Calculated properties

## B2 HgMg
the Boltzmann equation for a metal (r²SCAN, scaled by Ziman's formula, with PBEsol's spin-orbit correction) results
phonon-limited resistivity at 77 K from the Ziman formula (r2SCAN, including any spin-orbit correction): 2.23 micro-ohm cm

## LuPtAl in Pnma
the Boltzmann equation for a metal (r²SCAN, scaled by Ziman's formula, with PBEsol's spin-orbit correction) results
phonon-limited resistivity at 77 K from the Ziman formula (r2SCAN, including any spin-orbit correction): 5.79 micro-ohm cm

## OsSc5Zn4 in P4/mmm
the Boltzmann equation for a metal (r²SCAN, scaled by Ziman's formula, with PBEsol's spin-orbit correction) results
phonon-limited resistivity at 77 K from the Ziman formula (r2SCAN, including any spin-orbit correction): 4.09 micro-ohm cm

## GaSiTa3 in Cmmm
the Boltzmann equation for a metal (r²SCAN, scaled by Ziman's formula, with PBEsol's spin-orbit correction) results
phonon-limited resistivity at 77 K from the Ziman formula (r2SCAN, including any spin-orbit correction): 7.01 micro-ohm cm